DFT results

[PBEsol+DMFT] ScVSb(001) slab (Pnma), film thickness 12.6 Å: largest lasting moment of a d shell in the paramagnet = 1.337 μB, largest instantaneous moment of a d shell = 2.391 μB, mass enhancement of the quasiparticles = 1.708
[r2SCAN] Fe2PtNi(11-20) slab (R-3m), film thickness 5.2 Å: net magnetic moment = 1.86 μB/atom